Computed values

compound  system  method  result
gaseous NiF(dmamp)⁺  doublet, cation of: (1-dimethylamino-2-methyl-2-propoxo)fluoronickel  ωB97X-D3(BJ)  distance between Ni and F 1.711 Å; distance between Ni and O 1.675 Å; distance between Ni and N 1.861 Å; F–Ni–N valence angle 98 deg; F–Ni–O valence angle 171 deg; N–Ni–O valence angle 91 deg
gaseous NiF(dmap)⁺  doublet, cation of: (1-dimethylamino-2-propoxo)fluoronickel  ωB97X-D3(BJ)  distance between Ni and F 1.708 Å; distance between Ni and O 1.681 Å; distance between Ni and N 1.865 Å; F–Ni–N valence angle 98 deg; F–Ni–O valence angle 171 deg; N–Ni–O valence angle 90 deg
gaseous NiF(OH)⁻  doublet, anion of: fluoro(hydroxo)nickel  ωB97X-D3(BJ)  distance between Ni and F 1.819 Å; distance between Ni and O 1.817 Å; F–Ni–O valence angle 178 deg
gaseous NiF  -  PBE0-D3(BJ)  Ni-F bond length (central atom to ligand) 1.731 Å; q(Ni) of the central atom, IAO 0.70 e; q(Ni) of the central atom from Bader analysis 0.69 e